## In₅AgS₄Se₄ [P4̄2m, no. 111]
AM05 results
computed largest Eg near the Fermi energy: 0.335 eV
computed energy of the lowest unoccupied state relative to the highest occupied state: 0.335 eV

## HgAg₂GeS₃Se [Cm, no. 8]
hybrid DFT (HSE06) results
V/N: 24.1 Å^3/atom

## double perovskite OsCoSr₂O₆ (100) surface [I4/m, no. 87], film 5.5 angstroms in thickness
PBEsol+SOC results
remark: doubtful
density of states N(E) averaged over approximately EF ± 0.2 eV: 0.515 states/eV per atom
largest single-site spin moment (m_max): 2.394 Bohr magnetons
largest orbital moment magnitude on any atom: 0.125 Bohr magnetons

## Ga₃RuY₃Ge₂ (101̄0) surface [P6̄2m, no. 189], film 11.9 angstroms in thickness
DFT-PBEsol results
density of states N(E) averaged over approximately EF ± 0.2 eV: 0.507 states/eV per atom